DFT results

HSE06 predicts that In2GaB6 (No. 166) has a density of states N(E) averaged over approximately EF ± 0.2 eV of 0.166 states/eV per atom. rVV10 predicts that NiMoO3 (No. 148) has a density of states N(E) averaged over approximately EF ± 0.2 eV of 0.355 states/eV per atom, a spin polarization near the Fermi level of 45.28 % and a highest spin moment of any atom of 1.179 μB. r2SCAN predicts that delta-Pd2Al3 (No. 164) (at p = 4.5 GPa) has a density of states N(E) averaged over approximately EF ± 0.2 eV of 0.210 states/eV per atom. AM05 predicts that TiTa2 (No. 139) (at the lattice parameters of TiV2) has a density of states N(E) averaged over approximately EF ± 0.2 eV of 1.480 states/eV per atom and a mean Fermi speed of 4.293 10⁵ m/s. PBEsol predicts that SnGeSi (No. 12) (-0.8% (100) biaxial strain) has a density of states N(E) averaged over approximately EF ± 0.2 eV of 0.039 states/eV per atom, a strain energy of 1.413 meV/atom and an average in-plane normal stress (+ tensile, − compressive) of -1.121 GPa. HSE06 predicts that NiGe2 (Fm-3m) has a density of states N(E) averaged over approximately EF ± 0.2 eV of 0.286 states/eV per atom and a mean Fermi speed of 9.902 10⁵ m/s. HSE06 predicts that TaNbRh2Pt2Zn2 (No. 21) has a density of states N(E) averaged over approximately EF ± 0.2 eV of 0.161 states/eV per atom, a shear modulus (VRH average) of 94.79 GPa, a Hill-averaged Young's modulus of 250.9 GPa, a Poisson's ratio (Hill) of 0.324, a longitudinal sound speed in the polycrystalline material of 5.090 km s⁻¹ and a transverse wave speed cT in a polycrystalline solid of 2.600 km s⁻¹. MS-PBEl predicts that Ti4C2SbAs (No. 187) (at the lattice parameters of Sc4C2SbAs) has a density of states N(E) averaged over approximately EF ± 0.2 eV of 0.566 states/eV per atom. LDA predicts that Pt4Si (No. 87) has a density of states N(E) averaged over approximately EF ± 0.2 eV of 0.830 states/eV per atom. r2SCAN+SOC gives Ti2NbZn3 (No. 123) a density of states N(E) averaged over approximately EF ± 0.2 eV of 0.861 states/eV per atom. r2SCAN+D4 gives LaO (No. 217) a density of states N(E) averaged over approximately EF ± 0.2 eV of 0.685 states/eV per atom. HSE06 predicts that InMnVBr6 (No. 149) has a density of states N(E) averaged over approximately EF ± 0.2 eV of 0.041 states/eV per atom, a spin polarization near the Fermi level of -51.27 % and a highest spin moment of any atom of 4.626 μB. PBEsol+SOC gives Fe2Pt (No. 65) a density of states N(E) averaged over approximately EF ± 0.2 eV of 1.026 states/eV per atom, a highest spin moment of any atom of 2.663 μB and a highest atom-resolved orbital moment mL in absolute value of 0.079 μB. r2SCAN gives ScV3Ru4 (No. 123) a density of states N(E) averaged over approximately EF ± 0.2 eV of 1.105 states/eV per atom. LDA+SOC gives MnCoNiIn (No. 216) a density of states N(E) averaged over approximately EF ± 0.2 eV of 0.616 states/eV per atom, a highest spin moment of any atom of 3.220 μB and a highest atom-resolved orbital moment mL in absolute value of 0.059 μB. HSE06 gives L12 PtPd3 a density of states N(E) averaged over approximately EF ± 0.2 eV of 1.300 states/eV per atom and a mean Fermi speed of 3.269 10⁵ m/s. r2SCAN predicts that LuGeTe (P4/nmm) (on the lattice of ScGeTe) has a density of states N(E) averaged over approximately EF ± 0.2 eV of 0.415 states/eV per atom. r2SCAN predicts that CoCu5 (P4/mmm) has a density of states N(E) averaged over approximately EF ± 0.2 eV of 0.391 states/eV per atom, a spin polarization near the Fermi level of -32.76 % and a highest spin moment of any atom of 1.946 μB. HISS predicts that Sr2CaAg (No. 99) has a density of states N(E) averaged over approximately EF ± 0.2 eV of 0.869 states/eV per atom. HSEsol predicts that PdNi2Ga (No. 123) has a density of states N(E) averaged over approximately EF ± 0.2 eV of 0.237 states/eV per atom, a spin polarization near the Fermi level of -3.30 % and a highest spin moment of any atom of 0.740 μB. HISS predicts that CoCu2Sn2 (P3m1) (at 16 GPa) has a density of states N(E) averaged over approximately EF ± 0.2 eV of 0.263 states/eV per atom. HSE06 predicts that TaAlPt3 (No. 63) has a density of states N(E) averaged over approximately EF ± 0.2 eV of 0.251 states/eV per atom. MN15-L predicts that 1T-VSe2 (P-3m1) (-0.8% biaxial strain in the (0001) plane) has a density of states N(E) averaged over approximately EF ± 0.2 eV of 0.441 states/eV per atom, a mean Fermi speed of 1.833 10⁵ m/s, a spin polarization near the Fermi level of 80.94 % and a highest spin moment of any atom of 1.583 μB. OFR2 predicts that Nb7Mo (No. 139) has a density of states N(E) averaged over approximately EF ± 0.2 eV of 1.296 states/eV per atom. r2SCAN predicts that Sc2HfMn (No. 123) (remark: doubtful: it relaxed to a cell whose proportions differ from the given one's by over 8%) has a density of states N(E) averaged over approximately EF ± 0.2 eV of 1.292 states/eV per atom, a mean Fermi speed of 2.421 10⁵ m/s, a spin polarization near the Fermi level of -24.90 % and a highest spin moment of any atom of 3.869 μB. LAK gives Sc3RuGa3Ge2 (No. 189) a density of states N(E) averaged over approximately EF ± 0.2 eV of 0.221 states/eV per atom. PBEsol gives CaMgAuAl (No. 36) a density of states N(E) averaged over approximately EF ± 0.2 eV of 0.436 states/eV per atom, a shear modulus (VRH average) of 29.10 GPa, a Hill-averaged Young's modulus of 75.03 GPa, a Poisson's ratio (Hill) of 0.289, a longitudinal sound speed in the polycrystalline material of 4.187 km s⁻¹ and a transverse wave speed cT in a polycrystalline solid of 2.280 km s⁻¹. BEEF-vdW gives TaCoRh (No. 12) (-1% (001) biaxial strain) a density of states N(E) averaged over approximately EF ± 0.2 eV of 0.777 states/eV per atom, a strain energy of 3.777 meV/atom and an average in-plane normal stress (+ tensile, − compressive) of -4.182 GPa. LDA gives MgYAuGa (No. 216) (remark: doubtful) a density of states N(E) averaged over approximately EF ± 0.2 eV of 0.326 states/eV per atom and a mean Fermi speed of 8.398 10⁵ m/s. TASK gives LaO2 (No. 141) a density of states N(E) averaged over approximately EF ± 0.2 eV of 1.351 states/eV per atom. MVS gives Ti3RhCo2 (No. 123) a density of states N(E) averaged over approximately EF ± 0.2 eV of 0.899 states/eV per atom, a spin polarization near the Fermi level of 35.10 % and a highest spin moment of any atom of 1.358 μB. HSE06 predicts that IrAl5 (No. 47) (+1.6% (010) biaxial strain) has a density of states N(E) averaged over approximately EF ± 0.2 eV of 0.311 states/eV per atom, a strain energy of 4.518 meV/atom and an average in-plane normal stress (+ tensile, − compressive) of 3.416 GPa.